Simulation summary

gaseous Ti(NMe2)2, name: bis(dimethylamido)titanium | ωB97X-D3(BJ) | central atom–ligand distance d(Ti–N) 1.904 Å | angle between two Ti–N bonds 129 deg
vacuum-separated ZrO2 (110) slab containing 8 cation planes and constructed from the tetragonal structure (space group P42/nmc), indexed on a 3.6 × 3.6 × 5.2 Å cell, bare | PBEsol on r²SCAN+rVV10 geometries (remark: not checked against measurements; it may have no barrier to the lower form; only metastable) | surface energy (mean of both faces) 1.7 J/m² | energy above the bulk monoclinic (P21/c) polymorph 437.7 meV per cation | size of the vacuum-level shift from one face to the other 0.02 eV
YAl3N4 [Cm], In on Al's site, an ordered alloy, on the 2a site with 4 N neighbours at a mean 1.96 Å | hybrid DFT (HSE06) (remark: a charge may not be stable; a lower state may be missing; the host's gap may be too narrow) | transition level (0/2-) above E_v 3.59 eV | transition level (0/2-) below E_c 0.15 eV
loss of one H atom from adsorbed AlH3 to the Cu(111) surface, leaving AlH2* and H* | harmonic transition-state theory on rev-vdW-DF2 (remark: this method missed its lab check on barriers) | log10(k_f/s⁻¹) at 200 °C 12.9 | log10(k_f/s⁻¹) at 300 °C 12.9 | log10(k_f/s⁻¹) at 400 °C 12.9 | lg(k_rev/s⁻¹) at 300 °C, site-normalised, unit coverages 12.2 | log10 of the reaction probability per gas-surface collision at 300 °C 0.0